Computed values

| Crystal | Symmetry | Theory | Remark | Result |
|---|---|---|---|---|
| Ga<sub>5</sub>N<sub>2</sub>P<sub>3</sub> | R3m | r2SCAN+D3(BJ) | - | V/N 16.3 A^3/atom |
| ordered Mg<sub>0.4</sub>Zn<sub>0.6</sub>Se<sub>0.2</sub>Te<sub>0.8</sub> | R3m | PBEsol | doubtful | static k value 10.0 |
| Ba2Rh | P-3m1 | SOGGA | - | formation energy per atom -0.05 eV atom⁻¹ |
| BaSc<sub>3</sub>Al<sub>8</sub> | P3m1 | PET-OMat-S (machine-learned potential) | - | elastic constant C<sub>44</sub> 49.73 GPa; ν<sub>H</sub> 0.217; longitudinal wave velocity of the polycrystalline aggregate 6.115 km/s; isotropic aggregate V<sub>S</sub> 3.676 km/s; Debye temperature from elastic constants 444.4 K |